Computed values

Task: estimate the DFT (r2SCAN) result for CoFe₂Ni₃ (space group Cmmm, #65).
Answer: Re ε_r at 633 nm wavelength -3.6 and absorptive part ε_2 of the complex permittivity for 633 nm light 31

Q: What does DFT (r2SCAN) give for Y5Pd2Bi (space group I4/mcm)?
A: The Re ε_r at 633 nm wavelength is -3.6 and the absorptive part ε_2 of the complex permittivity for 633 nm light is 13.

Q: What does DFT (r2SCAN) give for AgCaCu₁₀ (space group Pmmm, #47)?
A: The Re ε_r at 633 nm wavelength is -11 and the absorptive part ε_2 of the complex permittivity for 633 nm light is 14.

Q: What does DFT (r2SCAN) give for CaCuZn₂ (space group Cmcm, #63)?
A: The Re ε_r at 633 nm wavelength is -11 and the absorptive part ε_2 of the complex permittivity for 633 nm light is 11.

Task: estimate the DFT (r2SCAN) result for Mn₂Ni₃Zn (space group P4/mmm, #123).
Answer: Re ε_r at 633 nm wavelength -2.3 and absorptive part ε_2 of the complex permittivity for 633 nm light 14

Q: What does DFT (r2SCAN) give for Ga₃Ge₂RhScY₂ (space group Amm2, #38)?
A: The Re ε_r at 633 nm wavelength is 8.9 and the absorptive part ε_2 of the complex permittivity for 633 nm light is 21.

Q: What does DFT (r2SCAN) give for C₂GeSiV₄ (space group P6̄m2, #187)?
A: The Re ε_r at 633 nm wavelength is -0.16 and the absorptive part ε_2 of the complex permittivity for 633 nm light is 19.

Q: What does DFT (r2SCAN) give for GaPt₂Sc₂ (space group Immm, #71)?
A: The Re ε_r at 633 nm wavelength is 2.0 and the absorptive part ε_2 of the complex permittivity for 633 nm light is 12.

Task: estimate the r2SCAN+rVV10 result for AuSe₄Te (space group C2/m, #12).
Answer: Re ε_r at 633 nm wavelength 11 and absorptive part ε_2 of the complex permittivity for 633 nm light 17

Task: estimate the DFT (r2SCAN) result for InN₂Y₃ (space group P6₃/mmc, #194).
Answer: Re ε_r at 633 nm wavelength -3.8 and absorptive part ε_2 of the complex permittivity for 633 nm light 12

Task: estimate the DFT (r2SCAN) result for Nb5Pt3 (space group Cmmm).
Answer: Re ε_r at 633 nm wavelength -5.5 and absorptive part ε_2 of the complex permittivity for 633 nm light 27

Q: What does DFT (r2SCAN) give for Cu₄Ge₄Tm₃ (space group Immm, #71)?
A: The Re ε_r at 633 nm wavelength is 6.4 and the absorptive part ε_2 of the complex permittivity for 633 nm light is 19.

Task: estimate the DFT (r2SCAN) result for Cu₄Y₅Zn (space group P4/mmm, #123).
Answer: Re ε_r at 633 nm wavelength -1.7 and absorptive part ε_2 of the complex permittivity for 633 nm light 7.8

Task: estimate the DFT (r2SCAN) result for Mg₂PtSc (space group F4̄3m, #216).
Answer: Re ε_r at 633 nm wavelength 2.8 and absorptive part ε_2 of the complex permittivity for 633 nm light 9.5

Q: What does DFT (r2SCAN) give for Al₂Au₃Hf₂Ni (space group P3m1, #156)?
A: The Re ε_r at 633 nm wavelength is 8.5 and the absorptive part ε_2 of the complex permittivity for 633 nm light is 16.

Task: estimate the DFT (r2SCAN) result for SSc₄Se₂Zn (space group P2/m, #10).
Answer: Re ε_r at 633 nm wavelength -0.79 and absorptive part ε_2 of the complex permittivity for 633 nm light 10